First-principles data

PBE run on alpha-cobalt sulphate, at 3 GPa finished: distance from O to its farthest first-shell neighbor = 1.514 angstrom, change in cell volume = -4.204 %
PBE run on TiV2NbO8 (titanium vanadium niobium oxide) (Cmmm), -1.5% uniaxial strain along [100] finished: distance from O to its farthest first-shell neighbor = 2.005 angstrom, strain averaged over the two transverse directions = 0.219 %
PBEsol run on HfZrTi2O8 (hafnium zirconium titanium oxide) (Pmm2), +1.2% uniaxial strain along [001] finished: distance from O to its farthest first-shell neighbor = 2.191 angstrom, strain averaged over the two transverse directions = -0.372 %
PBEsol run on W2MoO9 (tungsten molybdenum oxide) (Cmmm), +1.5% biaxial strain in the (100) plane finished: distance from O to its farthest first-shell neighbor = 1.924 angstrom, out-of-plane strain normal to (100) = -0.441 %
PBEsol run on M'-yttrium tantalate (P2/c), +3% biaxial strain in the (100) plane finished: distance from O to its farthest first-shell neighbor = 2.002 angstrom, out-of-plane strain normal to (100) = -2.016 %
r2SCAN run on Ti2SnO6 (titanium tin oxide) (C2), -1% biaxial strain in the (001) plane finished: distance from O to its farthest first-shell neighbor = 1.945 angstrom, out-of-plane strain normal to (001) = 0.033 %
PBEsol run on Ta2NbWO8 (tantalum niobium tungsten oxide) (Imm2) finished: distance from O to its farthest first-shell neighbor = 2.129 angstrom
PBE run on SnGeSi2O8 (Pm), -2% biaxial strain in the (010) plane finished: distance from O to its farthest first-shell neighbor = 2.060 angstrom, out-of-plane strain normal to (010) = 1.356 %
PBEsol run on VNbO4 (vanadium niobium oxide) (Cmmm), -3% uniaxial strain along [100] finished: distance from O to its farthest first-shell neighbor = 2.011 angstrom, strain averaged over the two transverse directions = 0.776 %
PBEsol run on SnSi3O8 (C2), +1.5% uniaxial strain along [010] finished: distance from O to its farthest first-shell neighbor = 1.635 angstrom, strain averaged over the two transverse directions = -0.023 %
PBEsol run on PbZrO3 (lead zirconium oxide) (Amm2), +1% biaxial strain in the (010) plane finished: distance from O to its farthest first-shell neighbor = 2.205 angstrom, out-of-plane strain normal to (010) = -0.784 %
PBEsol run on WRu3O8 (tungsten ruthenium oxide) (C2/m), -1.5% biaxial strain in the (010) plane finished: distance from O to its farthest first-shell neighbor = 2.030 angstrom, out-of-plane strain normal to (010) = 2.685 %
PBE run on Th2S3-type titanium sesquioxide finished: distance from O to its farthest first-shell neighbor = 2.182 angstrom
PBEsol run on Hf2ZrNbO8 (hafnium zirconium niobium oxide) (Pmm2), -2% biaxial strain in the (001) plane finished: distance from O to its farthest first-shell neighbor = 2.631 angstrom, out-of-plane strain normal to (001) = 1.055 %
PBEsol run on LaScAl2O6 (lanthanum scandium aluminum oxide) (Imm2), at 1.5 GPa finished: distance from O to its farthest first-shell neighbor = 2.136 angstrom, change in cell volume = -0.738 %
r2SCAN run on YNbO4 (P21), -1% biaxial strain in the (001) plane finished: distance from O to its farthest first-shell neighbor = 2.410 angstrom, out-of-plane strain normal to (001) = 0.817 %
PBEsol run on GaAlO3 (gallium aluminum oxide) (Cm), +0.75% biaxial strain in the (100) plane finished: distance from O to its farthest first-shell neighbor = 2.059 angstrom, out-of-plane strain normal to (100) = -0.881 %
r2SCAN run on TaNbO4 (tantalum niobium oxide) (P2_1/c), -3% uniaxial strain along [100] finished: distance from O to its farthest first-shell neighbor = 2.097 angstrom, strain averaged over the two transverse directions = 1.059 %
r2SCAN+rVV10 run on CuO (Cmce), -2.4% biaxial strain in the (001) plane finished: distance from O to its farthest first-shell neighbor = 2.004 angstrom
PBE run on SiO2 (silicon dioxide) (C2/c), -1.6% biaxial strain in the (010) plane finished: distance from O to its farthest first-shell neighbor = 1.639 angstrom, out-of-plane strain normal to (010) = -0.582 %
PBE run on NbTi3O8 (niobium titanium oxide) (C222), +0.5% biaxial strain in the (001) plane finished: distance from O to its farthest first-shell neighbor = 2.025 angstrom, out-of-plane strain normal to (001) = -0.564 %
PBE run on R-manganese dioxide finished: distance from O to its farthest first-shell neighbor = 1.926 angstrom
PBEsol run on ScCu3In2O6 (scandium copper indium oxide) (C2/m), +0.8% biaxial strain in the (001) plane finished: distance from O to its farthest first-shell neighbor = 1.820 angstrom, out-of-plane strain normal to (001) = -0.526 %
PBEsol run on Li2TaNbO6 (lithium tantalum niobium oxide) (C2), +1% uniaxial strain along [001] finished: distance from O to its farthest first-shell neighbor = 2.102 angstrom, strain averaged over the two transverse directions = 0.025 %